DFT results

Fe4Zn9(110) slab [I-43m] by r²SCAN → WF 4.49 eV
TlY5Te4(110) slab [I4/m] by r²SCAN → WF 2.83 eV
Co2GeAs(10-1) slab [P21/c], spin polarization neglected by r²SCAN → WF 4.97 eV
Fe3Ni2(01-18) slab [R-3m] by r²SCAN → WF 4.31 eV
Ta4W(110) slab [I4/m] by r2SCAN+rVV10 → WF 3.97 eV
Sc2WC2(10-1) slab [C2/c] by r²SCAN → WF 3.52 eV
Cu2TeSe2 [C2/m], (11-2) surface by r2SCAN+rVV10 → WF 4.94 eV
Hf3ZrN2 [C2/m], (20-1) surface by r²SCAN → WF 3.45 eV
La2PtSi2(20-1) slab [C2/m] by r²SCAN → WF 2.76 eV
Nb2CuAl3 [R-3m], (11-23) surface by r²SCAN → WF 4.31 eV
Fe2Pt5(010) slab [C2/c] by r²SCAN → WF 5.18 eV
Fe5Ga2Si(100) slab [C2/m] by r²SCAN → WF 4.13 eV
Ge5Te6(100) slab [C2/m] by r2SCAN+D4 → WF 4.88 eV
Sc2Ir6B(111) slab [Fm-3m] by r²SCAN → WF 5.15 eV
CeGa2(11-20) slab [P6/mmm] by r²SCAN → WF 3.83 eV
MnRu3(0001) slab [P63/mmc] by r²SCAN → WF 4.80 eV